Simulation summary

- La2Ag4Al3Si (space group P-4m2): rVV10 (remark: doubtful) density of states within about 0.2 eV of the Fermi level 0.627 states/eV per atom